Computed values

## FeB-type TiSi(010)–O–FeB-type TiSi(010) junction with 3.1 O atoms per nm², stack order bottom → top, close-packed rows ∥
r2SCAN + Landauer transport results
remark: this method missed its lab check on sharp joins of pure metals; an idealized interface; it has moments that may be an artifact; a lower structure may exist
specific resistance: 2.41 fΩ m²
mean electron reflection probability: 37.6 %
Landauer conductance per area: 0.1560 ×10¹⁵ S/m²